With PBEsol on r2SCAN geometries, we obtain for Pd diffusion by exchange with a vacancy in Mo1 P1 (#187) (substitutional on the Mo site, paired with a Mo vacancy, chemical potentials limited by the elemental phases or spontaneous vacancy formation, competing compounds neglected) (remark: the same calculation in r2SCAN missed its lab check; a structure wasn't relaxed in its final electronic state; an upper bound; diffusion in real samples may be far faster) an activation energy of diffusion with equilibrium vacancies, Mo-rich of 6.28 eV and an activation energy of diffusion with equilibrium vacancies, P-rich of 4.75 eV.
With RPBE on r2SCAN geometries, we obtain for Be migration by the vacancy mechanism in Ru2Al3 (I4/mmm) (on Ru's site, paired with a vacancy of Ru, rich limits set by the pure elements or spontaneous vacancies, ignoring other compounds) (remark: the same calculation in r2SCAN missed its lab check; diffusion in real samples may be far faster) an activation energy of diffusion with equilibrium vacancies, Ru-rich of 4.83 eV and an activation energy of diffusion with equilibrium vacancies, Al-rich of 3.15 eV.